Simulation summary

With DFT-r2SCAN, we obtain for Na2LaYTe2S2 [P2/m] (remark: doubtful: the cell and its end members may not have kept one structure) an energy of mixing from Na2LaYS4 and Na2LaYTe4 in the P2/m structure of 78.13 meV/atom.

With DFT-HSE06, we obtain for Na2LaYTe3S [Pm] (remark: doubtful: it includes the strain energy of another functional's geometry) an energy of mixing from Na2LaYS4 and Na2LaYTe4 in the P2/m structure of 35.78 meV/atom.